Simulation summary

With PBEsol + Boltzmann transport with a constant mean free path, we obtain for CaCu9Cd2 (P4/mbm, tetragonal) (r2SCAN-relaxed structure) (remark: the same calculation in r2SCAN missed its lab check) an apparent carrier concentration from the magnitude of the mean Hall coefficient at 295 K of 6.08 ×10²² cm⁻³ and a 295 K Hall mobility per nm of MFP of 0.930 cm2/V·s.